Computed values

[RPBE ΔSCF on r2SCAN+rVV10 geometries] clean Cu(111), surface Cu atom (bonded to 9 Cu, and to Cl of the adsorbate; 0.1 Å above the adsorbate-free surface's top heavy atom; one of 3 alike) beside intact adsorbed Al2Cl6, 1.14 nm⁻² coverage (remark: its lab check passed, but had no case like this; partly dissociated, with a bond stretched by over 18%; at best metastable, as a reacted form is lower): Cu 2p3/2 binding energy (referenced to the Fermi level, calibrated to one measured line) = 932.59 eV, ΔEB(Cu 2p3/2) relative to the substrate line = -0.22 eV